compound	symmetry	case	method	remark	result
strontium cobalt silicide (SrCo$_{2}$Si$_{2}$)	I4/mmm	constrained to the SrCo$_{2}$Ge$_{2}$ lattice	r2SCAN	without LO-TO splitting	top optical phonon 374 cm-1
RbLi2OCl	P4/mmm	-	r2SCAN	-	volume 19.9 Å³/atom